Simulation summary

HSE06 run on Ge4SSeTe2 [R3m, #160], neutral O at an interstitial site (O(i)), 32-site supercell (remark: doubtful: the cells may differ in a second way, such as a distortion that only some of them made, so their differences needn't come from the stated change) finished: calculated electronic gap between occupied and empty levels = 0.091 eV
LDA run on antiperovskite Ba3SnO [Pm-3m, #221], Se-on-O substitution (Se(O)), 1 out of 8 finished: calculated electronic gap between occupied and empty levels = 0.000 eV
HISS run on Cs2PoBr6 [Fm-3m, #225], neutral Br vacancy (V(Br)), 36-site supercell finished: calculated electronic gap between occupied and empty levels = 1.740 eV, total magnetic moment per cell = 1 Bohr magnetons, highest spin magnetic moment among all atomic sites = 0.381 Bohr magnetons
PBEsol run on zinc-blende InAs [F-43m], Sr substituting for In, 1 in 16 finished: calculated electronic gap between occupied and empty levels = 0.000 eV
r2SCAN+D3(BJ) run on ZrVO4 [C2/m] finished: calculated electronic gap between occupied and empty levels = 0.914 eV
PBEsol run on stannite-type Cu2HgSnTe4, Mo-on-Hg substitution (Mo(Hg)), 1 out of 4 (remark: doubtful: the moment doesn't fit the electron count, so bands are partly filled on this k-mesh) finished: calculated electronic gap between occupied and empty levels = 0.000 eV
LDA run on Pb7S3Se3Te [P1, #1] finished: calculated electronic gap between occupied and empty levels = 0.102 eV
TASK run on MgGeSn2O6 [R3, #146], Pb-on-Sn substitution (Pb(Sn)) (site 2 of 2), 1 out of 8 finished: calculated electronic gap between occupied and empty levels = 1.382 eV
r2SCAN+SOC run on Pb3Sn2S2Se3 [R3m, #160], Bi-on-S substitution (Bi(S)) (next to 6 Pb), 1 out of 8 finished: calculated electronic gap between occupied and empty levels = 0.000 eV
DSH run on Mg2CuTeO6 [P1], neutral Mg vacancy (5-fold site), 30-atom cell finished: calculated electronic gap between occupied and empty levels = 1.199 eV, total magnetic moment per cell = 3 Bohr magnetons, highest spin magnetic moment among all atomic sites = 0.930 Bohr magnetons
PBEsol+D3 run on CaMgSn [P4/nmm, #129], Bi-on-Sn substitution (Bi(Sn)), 1 out of 8 finished: calculated electronic gap between occupied and empty levels = 0.000 eV
HSE06 run on In5GaAs3Sb3 [Cm, #8] finished: calculated electronic gap between occupied and empty levels = 0.115 eV
LDA run on In4GaP2As3 [P1, #1], neutral P vacancy (V(P)) (next to 1 Ga and 3 In), 30-site supercell finished: calculated electronic gap between occupied and empty levels = 0.000 eV
r2SCAN run on In2Ga3As3Sb2 [I-4m2, #119] finished: calculated electronic gap between occupied and empty levels = 0.102 eV
HISS+SOC run on InGaSTe [P-6m2, #187], neutral O at an interstitial site (O(i)), 32-site supercell finished: calculated electronic gap between occupied and empty levels = 0.031 eV
HSE06 run on Ga2Al5Sb7 [I-4m2, #119], neutral Sb vacancy (V(Sb)) (site 1 of 4), 28-site supercell finished: calculated electronic gap between occupied and empty levels = 0.000 eV